First-principles data

r²SCAN+rVV10 run on vacuum-separated HfO₂ (011) slab containing 8 cation planes and constructed from the non-centrosymmetric orthorhombic structure (space group Pca2_1), c-axis polarization, 1 HF added to each side of the slab, in-plane cell area 37 Å² (remark: not checked against measurements; includes the effect of the field from its faces' net charge; it may have no barrier to the lower form; only metastable) finished: excess normal force per unit width per face along the 5.22 Å cell edge (positive in tension) = -1.44 N/m, excess in-plane normal force per unit width per face perpendicular to the 5.22 Å cell edge (positive in tension) = 0.74 N/m, magnitude of the shear component of the excess stress per face along the 5.22 Å axis = 0.15 N/m